Calculated properties

compound & case & functional & remark & result \\
\hline
glassy AlOF & ligand transfer F* + Al(C2H5)3 → C2H5* + AlF(C2H5)2, which hands C2H5 to a top Al atom (originally bonded to 4 F and 2 O), surface unit cell of 1.39 nm² & ωB97M-V//r2SCAN+rVV10 & not checked against measurements; one site of one small amorphous model; the starting site has a lower form & lowest bound-state energy found, referenced to the separated reactants -2.28 eV; ΔE$_{reaction}$, most strongly bound state found to noninteracting products 2.03 eV \\
gaseous tBuSH & name: tert-butanethiol & binary-encounter-Bethe (BEB) theory on G0W0 levels//ωB97X-D3(BJ) & not checked against measurements & Maxwellian-averaged ionization rate coefficient at an electron temperature of 2 eV 4.2e-16 m³/s; Maxwellian-averaged ionization rate coefficient at an electron temperature of 3 eV 3.3e-15 m³/s; Maxwellian-averaged ionization rate coefficient at an electron temperature of 5 eV 2.2e-14 m³/s; Maxwellian-averaged ionization rate coefficient at an electron temperature of 10 eV 1.1e-13 m³/s \\
polar orthorhombic (Pca2_1) ZrO$_{2}$, Mg on 3.12% of cation sites, compensating O vacancies on 1.56% of O sites, uncompensated O vacancies on 3.12% of O sites & stress-free, one Zr$_{31}$MgO$_{61}$ SQS, monodomain, 1 = long axis, 3 = polarization direction with fluorite as the nonpolar reference & PBEsol & not checked against measurements; functionals disagree widely & 33 component of the piezoelectric strain tensor d -3.3 pm/V; effective d33,f of a film clamped by its substrate, along c -4.14 pm/V \\
Ru(0001) surface with a 1/4 ML p(2×2) oxygen adlayer in hcp hollow sites & N atom (bonded to 2 C and Hf, and to Ru of the surface; one of 2 alike) of intact adsorbed Hf(NEtMe)4, 0.57 nm⁻² coverage & RPBE ΔSCF on r2SCAN+rVV10 geometries & not checked against measurements & core-level N 1s binding-energy shift (relative to N bonded to 2 C and Hf in gaseous Hf(NEtMe)4, after adding the adsorbate-free surface's work function) 0.31 eV \\
surface-hydroxylated anatase TiO$_{2}$(001) (4.7 OH_t/nm²) & C atom (bonded to 3 H and C) of intact adsorbed EtCOOH, 0.78 nm⁻² coverage & PBEsol ΔSCF on r2SCAN+rVV10 geometries & the real surface's full reconstruction is left out & C 1s binding energy (referenced to the vacuum level of the adsorbate-free surface, calibrated to one measured line) 290.28 eV \\
a-InGaO (In:Ga = 1:5) & O atom (neighbours Ga at 1.85 Å (which has 4 O), Ga at 1.90 Å (4 O), Ga at 1.92 Å (5 O); 3.09 Å from the defect) at an O vacancy holding one H (charge -1; as H on metal; the missing O was bonded to 3 Ga; nearest metals Ga at 1.8 Å, Ga at 1.8 Å, Ga at 2.6 Å, Ga at 3.4 Å and Ga at 3.5 Å) & HSE06 on r2SCAN geometries & such values missed their lab check; a learned potential made the glass; metals trap two of the electrons, and in HSE06 such forms are almost never as stable as charge +1; includes a lasting rearrangement of the glass & ¹⁷O NMR quadrupolar coupling parameter C_Q -4.11 MHz; quadrupolar asymmetry 0.77 \\
V_O in a-In-Zn-O (In:Zn = 1:3) & mean over samples & DD-PBE0 & a learned potential made the glass; not checked against measurements; some of its traps are shallow in r2SCAN, and may ionise in a larger cell & defect level +2/0 below E$_{C}$ (positive = below the CBM), with each charge state at its minimum-energy site -0.08 eV \\
shorted MFM stack of NiSi$_{2}$(110)/o-HfO$_{2}$(001) (Pca21)/NiSi$_{2}$(110) & 8 cation planes thick, fluorite-type NiSi2 strained to fit the film, abrupt single-domain model, polarization counted from cubic fluorite, polarized from bottom to top, with one O moved from the film's outermost layer into the electrode at the top interface, one per 79 Å², neutral cell, planes counted from the interface that the polarization points away from & r2SCAN+rVV10 & not checked against measurements & local density of states at the Fermi energy in cation plane 1 0.045 per eV per cation; local density of states at the Fermi energy in cation plane 2 0.0010 per eV per cation; local density of states at the Fermi energy in cation plane 3 9.6e-05 per eV per cation; local density of states at the Fermi energy in cation plane 4 9.2e-06 per eV per cation; local density of states at the Fermi energy in cation plane 5 3.7e-05 per eV per cation; local density of states at the Fermi energy in cation plane 6 0.00046 per eV per cation \\
a-InGaO (In:Ga = 1:2) & Ga atom (bonded to 5 O; 3.65 Å from the defect) at an O vacancy (charge +2; the missing O was bonded to 2 Ga; nearest metals Ga at 1.9 Å, Ga at 2.7 Å, Ga at 2.8 Å, In at 2.8 Å and Ga at 3.1 Å) & HSE06 on r2SCAN geometries & such values missed their lab check; a learned potential made the glass & C_Q(⁷¹Ga) 21.1 MHz \\
tetragonal (P42/nmc) HfO$_{2}$ co-doped with 6.25 at.% Al and 3.12 at.% W (cation basis) & zero stress, one Hf$_{29}$Al$_{2}$WO$_{64}$ special quasirandom structure (SQS) & PBEsol & not checked against measurements; the tetragonal cell is distorted, and is tetragonal only on average & calculated band gap (counting any defect levels) 2.76 eV \\
SiH$_{2}$Cl adsorbed on Si-terminated CoSi$_{2}$(111) precovered with 5.4 Co per nm² & 1.12 nm² surface supercell & RPBE//rev-vdW-DF2 & the same calculation in rev-vdW-DF2 missed its lab check on clean surfaces & reaction energy to form it from the gases SiH$_{4}$, HCl and H$_{2}$ -2.33 eV; adsorption energy penalty vs. the clean surface (positive = weaker binding) -1.24 eV \\
hydrogenated a-SiC containing 42 atom % H (Si$_{40}$C$_{44}$H$_{60}$ supercell) & reaction Si-H + H2S → Si-SH + H2 of one molecule with one Si-H bond, one representative 1.51 Å bond, attacked Si coordinated by 1 H and 3 C, leaving H by 1 Si & PBE0-D3(BJ) on r2SCAN+rVV10 geometries & the same calculation in r2SCAN+rVV10 missed its lab check on reaction energies; the glass is a bond-switching model & net reaction energy (zero at infinitely separated molecule and glass, byproduct evolved as free gas, exothermic negative) 0.35 eV \\